## monoclinic Tl4GeS4 (space group Cc)
HSE06 results
computed lowest direct bandgap: 2.65 eV
computed E_g^SOC: 2.24 eV
experiment: Tl4GeS4 (phase not stated): band gap 2.1 eV

## cubic Rh2ZnGe (space group Fm-3m)
r2SCAN results
formation energy per atom: -0.5 eV atom⁻¹

## orthorhombic Ba2ZnAs2(1 3 0) surface (space group Ibam)
r²SCAN+rVV10 results
surface energy per unit area: 0.6 J m-2

## tetragonal Ti4Co4Ge7 (space group I4/mmm)
r2SCAN results
average volume per atom: 14 Å3/atom

## tetragonal FePd6Au (space group P4/mmm)
r2SCAN results
computed band gap: 0.0 eV

## monoclinic K3GaS3(0 1 2) surface (space group P21/c)
r2SCAN results
surface energy per unit area: 0.3 J m-2

## rhombohedral HgCd2O3 (space group R-3m)
HSE06 results
computed lowest direct bandgap: 1.48 eV

## orthorhombic YSBr (space group Pmmn)
r²SCAN+D4 results
magnetic moment per atom: 0.0 μB/atom